DFT results

ordered Hf₀.₇₅Zr₀.₂₅O₂ in Amm2, neutral O vacancy defect (site 1 of 6), supercell size: 24 atoms, reference: pure elements
functional: LDA
remark: doubtful: it includes the strain energy of another functional's geometry
defect formation energy: 6.75 eV

ordered W₀.₂₅Mo₀.₇₅Se₂ in Pmm2, neutral Se on the Mo site (site 2 of 3), supercell size: 24 atoms, reference: pure elements
functional: PBE+D3(BJ)
defect formation energy: 5.15 eV

KFeF₃ in I4/mcm, neutral interstitial O atom, supercell size: 30 atoms, reference: pure elements
functional: r²SCAN
remark: doubtful: it includes the strain energy of another functional's geometry
defect formation energy: -2.82 eV

SrPd₂As₂ in P4/nmm, neutral Pd vacancy defect (4-fold site), supercell size: 30 atoms, reference: pure elements
functional: GGA-PBE
defect formation energy: 1.10 eV

Ti3AlC in Pm-3m, neutral O interstitial, 40-atom cell, from the pure elements
functional: r²SCAN
defect formation energy: -4.38 eV

TiOsP in P31m, neutral Ti vacancy, 27-atom cell, from the pure elements
functional: MACE-MPA-0 (machine-learned potential)
defect formation energy: 2.81 eV

cubic ZrN, neutral Zr vacancy defect, supercell size: 54 atoms, chemical potential limit: N-rich
functional: PET-OMat-S (machine-learned potential)
defect formation energy: -0.95 eV

HfSSe in Pm, neutral Se vacancy defect (site 4 of 4), supercell size: 24 atoms, reference: pure elements
functional: PET-OMat-S+D3(BJ) (machine-learned potential)
defect formation energy: 3.57 eV

CoCuAl2 in P4/mmm, neutral Cu-on-Al antisite, 32-atom cell, from the pure elements
functional: GGA-PBE
defect formation energy: 0.92 eV

CoNi2S4 in I41/amd, neutral Co interstitial, 28-atom cell, from the pure elements
functional: MACE-MPA-0 (machine-learned potential)
defect formation energy: 0.02 eV

W3MoSi8 in Cmmm, neutral W vacancy (site 2 of 2), 36-atom cell, from the pure elements
functional: r²SCAN
defect formation energy: 3.40 eV

ZrSnSe4 in P-3m1, neutral Se vacancy (site 1 of 4), 36-atom cell, from the pure elements
functional: PBE+D3(BJ)
defect formation energy: 1.29 eV

Co3NiSi8 in I4/mmm, neutral Co vacancy (site 2 of 2), 24-atom cell, from the pure elements
functional: PET-OMat-S (machine-learned potential)
defect formation energy: 2.62 eV

ordered Sc₀.₅Al₀.₅N in Pna2₁, neutral Al vacancy defect, supercell size: 32 atoms, reference: pure elements
functional: r²SCAN
defect formation energy: 9.55 eV

ordered AlAs₀.₅Sb₀.₅ in R3m, neutral Al on the As site, supercell size: 28 atoms, reference: pure elements
functional: r²SCAN
remark: doubtful: it includes the strain energy of another functional's geometry
defect formation energy: 3.38 eV

ordered Sn₀.₂₅Ge₀.₅Si₀.₂₅O₂ in Pmmm, neutral Sn on the Ge site (site 2 of 2), supercell size: 36 atoms, reference: pure elements
functional: GGA-PBE
defect formation energy: 0.72 eV

Ga₃P₂As in P3m1, neutral P on the Ga site (next to 3 As and 1 P), supercell size: 24 atoms, reference: pure elements
functional: GGA-PBEsol
remark: doubtful
defect formation energy: 2.32 eV

CSi7 in Amm2, neutral Si vacancy (site 2 of 5), 32-atom cell, C-rich
functional: LDA
remark: doubtful: it includes the strain energy of another functional's geometry
defect formation energy: 2.43 eV

ordered Hf₀.₂₅Zr₀.₇₅O₂ in I4̄2m, neutral interstitial O, supercell size: 24 atoms, reference: pure elements
functional: MACE-MPA-0 (machine-learned potential)
defect formation energy: 1.96 eV

ordered Mg₀.₅Zn₀.₅Al₂O₄ in Cm, neutral O vacancy defect (site 4 of 8), supercell size: 28 atoms, reference: pure elements
functional: MACE-MPA-0 (machine-learned potential)
defect formation energy: 4.73 eV

ordered In₀.₂₅Ga₀.₇₅Te in P3m1, neutral Te vacancy defect (site 1 of 4), supercell size: 32 atoms, reference: pure elements
functional: PET-OMat-S+D3(BJ) (machine-learned potential)
defect formation energy: 1.71 eV

ordered Hf₀.₆Zr₀.₄N in C2/m, neutral N vacancy defect (site 3 of 3), supercell size: 30 atoms, reference: pure elements
functional: r²SCAN
remark: doubtful
defect formation energy: 3.92 eV

In4Al3GaSe12 in R3, neutral In vacancy (site 3 of 4), 40-atom cell, from the pure elements
functional: LDA
remark: doubtful: it includes the strain energy of another functional's geometry
defect formation energy: 4.13 eV

Cd₆SSe₅ in P3m1, neutral Cd vacancy defect (site 6 of 6), supercell size: 36 atoms, reference: pure elements
functional: MACE-MPA-0 (machine-learned potential)
defect formation energy: 2.51 eV

W₂MoN₃ in P6̄m2, neutral Mo vacancy defect, +2% biaxial (0001) strain, 24-atom supercell, elemental reference states
functional: GGA-PBEsol
defect formation energy: -0.92 eV

Si₂P₂O in Cmc2₁, neutral P vacancy defect, supercell size: 30 atoms, reference: pure elements
functional: GGA-PBE
defect formation energy: 2.83 eV

NbMoS₂Se₂ in P3m1, neutral Se vacancy defect (site 2 of 4), supercell size: 36 atoms, reference: pure elements
functional: r2SCAN+D3(BJ)
defect formation energy: 3.24 eV

ordered W₀.₂₅Mo₀.₇₅Te₂ in Imm2, neutral Te vacancy defect (site 3 of 4), supercell size: 24 atoms, reference: pure elements
functional: optB88-vdW
remark: doubtful: it includes the strain energy of another functional's geometry
defect formation energy: 2.81 eV

ordered Ba₀.₅Sr₀.₅Cd₂P₂ in C2/m, neutral interstitial Cu atom, supercell size: 30 atoms, reference: pure elements
functional: SevenNet-0 (machine-learned potential)
defect formation energy: 0.84 eV

ordered Si₀.₁₂₅Ge₀.₈₇₅ in P3m1, neutral Ge on the Si site, supercell size: 72 atoms, chemical potential limit: Si-rich
functional: GGA-PBEsol
defect formation energy: -0.06 eV

AlGa₅Se₆, neutral Se on the Ga site (site 3 of 3) in a sheet, supercell size: 36 atoms, reference: pure elements
functional: GGA-PBE
defect formation energy: 2.63 eV

LaNi2B2C in I4/mmm, neutral Ni-on-B antisite, 30-atom cell, from the pure elements
functional: PET-OMat-S (machine-learned potential)
defect formation energy: 1.77 eV